Calculated properties

crystal; symmetry; system; functional; surface energy [J/m2]
NiGeO₃(112̄0); R3̄, no. 148; d_slab = 9.9 Å; PET-OMat-S (machine-learned potential); 1.39
In2Ga2AsSb3; P3m1; (11-20) surface, 4.4 Å film; DFT-PBEsol; 0.34